DFT results

At the r2SCAN+rVV10 level, orthorhombic Nb$_3$Sb$_5$O$_{15}$ [Pnc2, #30] shows a calculated E$_{gap}$ of 2.01 eV.

At the r2SCAN+rVV10 level, the (010) face of monoclinic Zn$_2$Na$_2$Se$_3$ [C2/c, #15] shows a surface energy γ of 0.41 J m⁻².

According to the study of doping limits (r2SCAN, against HSE06's band edges), SmInS3 [Pmc21] has an n-type pinning energy below the CBM of -0.021 eV and a p-type pinning level E$_{pin}$ − E$_{VBM}$ of 0.13 eV.

According to DFT-HSE06, tetragonal Ga$_2$GeSe [I$\bar{4}$2d, #122] has a calculated smallest valence-to-conduction band separation at the same k-point of 1.28 eV and a calculated band gap in the presence of spin-orbit coupling of 1.18 eV.

According to BEEF-vdW, on RPBE's structures, the (010) face of orthorhombic In$_5$Ni$_3$Y$_2$ [Cmc2$_1$, #36] has an energy of adsorption E$_{ad}$ of hydrogen at the BEEF-vdW level of -0.27 eV, an E$_{ads}$ of CO (BEEF-vdW) of -1.40 eV and a BEEF-vdW adsorption energy difference E$_{ads}$(H) − E$_{ads}$(CO) of 1.13 eV.

At the DFT-r2SCAN level, the (100) face of orthorhombic Zn$_2$HgSe$_3$ [Imm2, #44] shows a surface energy γ of 0.32 J m⁻².

According to optB86b-vdW, tetragonal PbCaTe$_2$ [P4/mmm, #123] has a formation energy per atom of -1.04 eV atom⁻¹.

According to r2SCAN+rVV10, against HSE06's band edges, a nitrogen-on-oxygen substitution in triclinic PbCs$_2$O$_2$ [P$\bar{1}$, #2] has a depth of the donor charge transition level from the CBM of 2.20 eV, an acceptor ionization energy of 1.53 eV and a deepest defect level measured from the nearest band edge of 1.17 eV.

According to r2SCAN+rVV10, orthorhombic ScZnTlS$_3$ [Cmcm, #63] has a shear modulus G of 24 GPa and a modulus of elasticity of 61 GPa.

According to DFT-r2SCAN, langasite-type STGS has a formation energy per atom of -2.92 eV atom⁻¹.

At the DFT-r2SCAN level, the (101) face of monoclinic AlSmGe$_2$O$_7$ [P2$_1$/c, #14] shows a surface energy γ of 1.09 J m⁻².

According to DFT-r2SCAN, tetragonal CdDy$_4$ [I4/mmm, #139] has an average volume per atom of 29.3 Å^3/atom.